r2SCAN+U+rVV10 run on Cl7CsTi2 in P2_1/m, #11 finished: electron effective mass for density of states calculations = 11 m₀, N_c at 300 K = 9.6e+20 cm⁻³, separation between the lowest conduction band and the next one of the same spin = 0.11 eV, valence band DOS mass = 26 m₀, effective DOS N_v (T = 300 K) = 3.3e+21 cm⁻³, VB1–VB2 splitting in the spin channel of the VBM = 0.01 eV